Task: estimate the r2SCAN shifted to the HSE06 gap result for TmAc₃P₂N₆ (P3̄m1, #164).
Answer: RI (long-wavelength limit) 2.57, optical dielectric constant 6.61, index of refraction n for 589 nm light 2.80, long-wavelength refractive-index anisotropy 0.043, birefringence at 589 nm 0.027 and energy at which direct absorption first reaches 1 per micrometre 2.29 eV

Q: What does r²SCAN give for ThRh₂Cd (P4/mmm, #123)?
A: The formation energy from the elements is -0.71 eV atom⁻¹.

Task: estimate the r²SCAN result for MgPd₅Si₂ (Immm, #71).
Answer: per-atom electron population of the occupied Pd(4d) states 9.3, centre of gravity of the occupied Pd 4d states with respect to the Fermi energy -3.71 eV, per-atom electron population of the occupied Si(3p) states 2.7 and centre of gravity of the occupied Si 3p states with respect to the Fermi energy -4.62 eV

Q: What does r²SCAN give for MnCo4Zn2 (Cmmm)?
A: The per-atom electron population of the occupied Mn(3d) states is 5.8, the centre of gravity of the occupied Mn 3d states with respect to the Fermi energy is -2.36 eV, the per-atom electron population of the occupied Co(3d) states is 7.8, the centre of gravity of the occupied Co 3d states with respect to the Fermi energy is -2.83 eV, the per-atom electron population of the occupied Zn(3d) states is 10 and the centre of gravity of the occupied Zn 3d states with respect to the Fermi energy is -7.45 eV.

Q: What does r²SCAN give for NbFeB (Pmma, #51)?
A: The shortest B–B bond length is 1.87 Å, the nearest-neighbour bond length d(Fe–B) is 2.16 Å and the nearest-neighbour bond length d(Nb–B) is 2.40 Å.

Q: What does r²SCAN give for Ta₄V₂Ge₃C₃ (C2/c, #15)?
A: The average QTAIM atomic volume of Ta is 12.8 Å³, the average QTAIM atomic volume of V is 9.2 Å³, the average QTAIM atomic volume of Ge is 19.0 Å³ and the average QTAIM atomic volume of C is 11.3 Å³.

Task: estimate the r2SCAN+U+rVV10 result for RbTlCo₂Br₈ (P1̄, #2).
Answer: average QTAIM atomic volume of Rb 30.3 Å³, average QTAIM atomic volume of Tl 32.2 Å³, average QTAIM atomic volume of Co 12.6 Å³ and average QTAIM atomic volume of Br 38.6 Å³

Q: What does r²SCAN give for Dy₃Ag₄Sn₄ (Immm, #71)?
A: The ε″ (interband, 0.5 eV) is 36, the ε″ (interband, 0.75 eV) is 21, the ε″ (interband, 1 eV) is 15, the ε″ (interband, 1.25 eV) is 16, the ε″ (interband, 1.5 eV) is 22 and the ε″ (interband, 2 eV) is 19.

Q: What does r²SCAN give for Hf₄C₂SbAs (P6̄m2, #187)?
A: The N(EF) including spin-orbit coupling is 0.56 per eV per atom.

Q: What does r²SCAN give for MgPt6Al5 (C2/m)?
A: The ε″ (interband, 0.5 eV) is 49, the ε″ (interband, 0.75 eV) is 35, the ε″ (interband, 1 eV) is 21, the ε″ (interband, 1.25 eV) is 15, the ε″ (interband, 1.5 eV) is 12 and the ε″ (interband, 2 eV) is 13.

Q: What does r²SCAN give for Ti₅Co₄In (P4/mmm, #123)?
A: The ε″ (interband, 3 eV) is 24 and the ε″ (interband, 5 eV) is 11.

Q: What does r2SCAN+U give for Sr₂CoTiO₆ (P4/mmm, #123)?
A: The reflectance at 450 nm is 15 %, the reflectance at 550 nm is 29 %, the reflectance at 633 nm is 33 % and the reflectance at 650 nm is 33 %.